DFT results

HSE06 on r²SCAN geometries gives a Ga atom (bonded to 4 O at 1.78 to 1.92 Å) in InGaZnO4 (amorphous, low density, 5.24 g/cm³) (undefected host, quenched structure no. 4) (remark: such values missed their lab check; a learned potential made the glass) a ⁷¹Ga quadrupolar coupling constant C_Q of -27.8 MHz.